| compound | case | theory | remark | C_Q(¹⁷O) [MHz] |
|---|---|---|---|---|
| low-density a-InGaZnO<sub>4</sub> model with ρ = 4.75 g·cm⁻³ | O atom (bonded to 2 Ga and 1 Zn; 1.81 Å from the defect) at interstitial H (charge +1; as a hydroxyl; nearest metals Zn at 2.4 Å, Ga at 2.5 Å, Ga at 2.6 Å, In at 2.8 Å and In at 3.0 Å) | HSE06 on r2SCAN geometries | such values missed their lab check; a learned potential made the glass; includes a lasting rearrangement of the glass | 4.76 |